With r²SCAN + Landauer transport, we obtain for substitutional Co on the Ru site at the Σ7(321)[-111] symmetric tilt grain boundary in CsCl-type RuAl (1.0 solute atoms/nm²) (remark: this method missed its lab check on pure metals' clean boundaries; what a magnetic solute adds depends strongly on the functional; the functionals differ on the solute's moment; may not be converged) a specific resistance of one spin channel alone (spin up) of 2.00 fΩ m² and a specific resistance of one spin channel alone (spin down) of 2.08 fΩ m².

With LDA + Landauer transport, we obtain for Mn at the Σ11(113)[1-10] STGB in bcc Mo (sitting substitutionally on Mo positions, solute excess counted as 1.01 solute atoms per nm²) (remark: the same calculation in r2SCAN missed its lab check on pure metals' clean boundaries; what a magnetic solute adds depends strongly on the functional; the functionals differ on the solute's moment; may not be converged; its magnetic state is unsure) a specific resistance of one spin channel alone (spin up) of 1.65 fΩ m² and a specific resistance of one spin channel alone (spin down) of 1.65 fΩ m².